DFT results

Cl₃FRb₂V (No. 71), uniaxially strained by +2.4% along [001] | PBEsol (remark: not the ground state) | net magnetic moment: 0.43 μB per atom
GePtV (No. 11), ε_biax = +4.5% in the (100) plane | rMS-RPBEl | computed band gap: 0.00 eV